| compound | symmetry | case | functional | remark | result |
|---|---|---|---|---|---|
| gaseous WO⁺ | - | quartet, cation of: tungsten monoxide | ωB97X-D3(BJ) | - | d(W–O) 1.631 angstrom |
| the reaction Ir(C2H4)(acac)* → Ir(acac)* + C2H4* on Ir(211) | - | acac: acetylacetonate | rev-vdW-DF2 | DFT didn't follow the whole path | d<sub>TS</sub>(Ir-C), breaking bond 2.34 angstrom; transition-state imaginary-mode wavenumber with immobile slab atoms, sign dropped 152 1/cm; Bader charge on the adsorbate in the transition state (net) -0.44 e; zero-point energy correction to the forward activation energy -0.05 eV |
| the reaction SiF2I2* → SiF2I* + I* on Si-terminated Mo3Si(110) | - | - | rev-vdW-DF2 | not checked against measurements | ΔE<sub>r</sub> (each adsorbed species calculated separately) -0.66 eV |
| In-Ga-Zn oxide (amorphous, 3:1:2 metal atomic ratio) | - | O atom (bonded to 3 In and 1 Zn; 3.07 Å from the defect) at an O vacancy holding two H (charge +2; as one H on metal and a hydroxyl; the missing O was bonded to 2 In, 1 Ga and 1 Zn; nearest metals In at 2.0 Å, In at 2.2 Å, Ga at 2.2 Å, Zn at 2.9 Å and Ga at 3.4 Å) | r2SCAN | such values missed their lab check; a learned potential made the glass | electric quadrupole coupling constant C_Q of the O-17 nucleus 3.05 MHz; EFG asymmetry parameter η 0.77 |
| wurtzite GaN | P6<sub>3</sub>mc | Ru<sub>Ga</sub> center | DD-RSH-CAM | less sure for a partly filled d or f shell; a charge may not be stable; a lower state may be missing | charge-state transition level (3+/2+) referenced to the VBM 0.20 eV; charge-state transition level (3+/2+) under the CBM 3.44 eV |
| O-site F dopant in amorphous InGaZnO (In/Ga/Zn = 4/2/3) | - | charge -1, as a fluoride ion, with two electrons trapped near it, with F bonded to Ga at 1.86 Å, Zn at 2.11 Å, In at 2.63 Å | r2SCAN | a learned potential made the glass; in a larger cell the conduction band may take its electrons | highest defect-mode frequency in the harmonic, fixed-host approximation 465 1/cm; net atomic charge of that F from Bader analysis -0.80 e |
| a parallel bilayer of WSi2N4 with its upper layer shifted 1/6 of the cell's long diagonal from AbBcBbA AbBcBbA stacking | - | sites lettered from the bottom, anions in capitals, AbBcBbA BcCaCcB is at 1/3 | r2SCAN+rVV10 | not checked against measurements | energy relative to AbBcBbA BcCaCcB stacking 38.24 meV per unit cell; interlayer distance between facing atomic planes 3.254 angstrom; potential step (top vacuum minus bottom vacuum) 26.7 mV |
| gas-phase reaction LaCp2(OEt) → LaCp2 + OEt | - | - | ωB97M(2)//PBE0-D3(BJ) | not checked against measurements | enthalpy of bond dissociation at 298 K 468.8 kJ mol⁻¹ |